Calculations on Cs6CdZnBr10 in I-42m with HSE06 yield a calculated maximum gap around the Fermi energy of 4.470 eV and a calculated gap between the highest occupied and lowest unoccupied levels of 4.470 eV.
With PBE, we obtain for a neutral missing Cs atom in Cs2LiInBr6 in Fm-3m, No. 225 (30-atom host supercell) a calculated maximum gap around the Fermi energy of 2.031 eV and a calculated gap between the highest occupied and lowest unoccupied levels of 0.000 eV.
With HSE06@PBE, we obtain for substitutional Se on the S site (site 4 of 4) in ordered W0.25Mo0.75S2 in Pmm2, No. 25 (1 out of 16) a calculated maximum gap around the Fermi energy of 1.339 eV and a calculated gap between the highest occupied and lowest unoccupied levels of 1.339 eV.
Calculations on a neutral missing N atom (site 2 of 8) in ordered Si2.5Ge0.5N4 in Pm, No. 6 (28-atom host supercell) with rSCAN yield a calculated maximum gap around the Fermi energy of 1.699 eV and a calculated gap between the highest occupied and lowest unoccupied levels of 1.268 eV.